DFT results

formula & system & functional & remark & ⁶⁷Zn quadrupole coupling C_Q (eQV_zz/h) [MHz] & asymmetry parameter η of the electric field gradient tensor \\
\hline
low-density a-InGaZnO₄ (ρ = 5.24 g/cm³) & Zn atom (neighbours O at 1.94, 2.05 and 2.09 Å; H at 1.54 Å; nearest metal Ga at 2.70 Å; 1.54 Å from the defect) at an O vacancy holding one H (charge -1; as H on metal; the missing O was bonded to 2 In and 2 Zn; nearest metals In at 1.7 Å, Zn at 1.8 Å, In at 2.1 Å, Zn at 2.3 Å and Ga at 3.4 Å) & LAK on r²SCAN geometries & such values missed their lab check; a learned potential made the glass; it may ionize in a larger cell; metals trap two of the electrons, and in HSE06 such forms are almost never as stable as charge +1; the sign means little, as η is near 1 & 41.8 & 0.96 \\